First-principles data

AgGa2PSe2 (I-4m2) by PET-OMAD-S (machine-learned potential) -> formation energy from the elements -0.39 eV/atom
W-Co-Al compound WCo4Al3 (I4/mmm) by SevenNet-l3i5 (machine-learned potential) -> formation energy from the elements -0.45 eV/atom